CCdMgTi2 [No. 156] by DFT (PBEsol) -> computed E_g 0.00 eV